Calculated properties

crystal & space group & system & functional & theoretical E$_g$ [eV] \\
\hline
C$_{14}$H$_8$Fe$_2$N$_6$O$_4$S$_4$ & P$\bar{1}$, triclinic & pressure: 2 GPa & DD-RSH-CAM & 4.19 \\